Simulation summary

r²SCAN run on orthorhombic IrSi finished: mass density = 12.95 g/cm^3, formation energy ΔEcp relative to the most competing phases = -28 meV per atom, energy of cohesion = 6.63 eV atom⁻¹, density of states at the Fermi energy = 0.348 per eV per atom [experiment: density 13.065 g/cm³ (X-ray)]